{"formula": "clean (001)-oriented monoclinic HfO₂ surface", "case": "surface Hf atom (bonded to 6 O, and to O of the adsorbate; 1.1 Å below the adsorbate-free surface's top heavy atom) beside intact adsorbed hexafluoroacetylacetone (enol), θ = 0.95 nm⁻²", "xc": "HSE06 ΔSCF on r2SCAN+rVV10 geometries", "remark": "its lab check passed, but had no case like this; the surface is metastable, as it has a lower form; at best metastable, as a reacted form is lower; a bond of the surface opens; less sure for a transition metal in a compound", "EB(Hf 4f7/2) − EB(substrate Hf 4f7/2) [eV]": 0.16}